Calculated properties

crystal	space group	case	functional	result
HMnO2	P21/c	uniaxial strain ∥ [100]: -1.5%	DFT-LDA	longest distance from O to its first shell of neighbours 1.233 Å; mean transverse strain 0.459 %
ZrHf2O6	Immm	3 GPa	r2SCAN meta-GGA	longest distance from O to its first shell of neighbours 2.194 Å; change in volume -1.076 %
MgCaSi2O6 diopside	-	(001) plane strained biaxially by -2%	r2SCAN meta-GGA	longest distance from O to its first shell of neighbours 1.690 Å; strain normal to the (001) plane 0.895 %
monoclinic ZrO2	P21/c	(001) plane strained biaxially by -4.5%	DFT (PBEsol)	longest distance from O to its first shell of neighbours 2.295 Å; strain normal to the (001) plane 4.479 %
ordered W0.75Mo0.25O3	Pmm2	uniaxial strain ∥ [010]: +1.5%	DFT (PBEsol)	longest distance from O to its first shell of neighbours 1.901 Å; mean transverse strain -0.548 %
VTaO5	P2/m	(001) plane strained biaxially by +3%	DFT (PBEsol)	longest distance from O to its first shell of neighbours 1.952 Å; strain normal to the (001) plane -1.044 %
HfZrO4	Pmmn	-1.5% biaxial strain in the (001) plane	r2SCAN meta-GGA	longest distance from O to its first shell of neighbours 2.055 Å; strain normal to the (001) plane 0.702 %
γ-WO3	-	uniaxial strain ∥ [100]: -1%	DFT (PBE)	longest distance from O to its first shell of neighbours 1.982 Å; mean transverse strain 0.169 %
VTiO4	Pmc21	(001) plane strained biaxially by +2%	DFT (PBE)	longest distance from O to its first shell of neighbours 1.999 Å; strain normal to the (001) plane -1.564 %
Ga2InScO6	Cm	(001) plane strained biaxially by +3%	DFT (PBEsol)	longest distance from O to its first shell of neighbours 2.246 Å; strain normal to the (001) plane -2.395 %
ordered Mg0.25Zn0.75O	Pmm2	(001) plane strained biaxially by -1.5%	DFT (PBE)	longest distance from O to its first shell of neighbours 2.006 Å; strain normal to the (001) plane 2.165 %
CaNaAsO4	Pnma	(001) plane strained biaxially by +3%	DFT (PBE)	longest distance from O to its first shell of neighbours 1.733 Å; strain normal to the (001) plane -2.084 %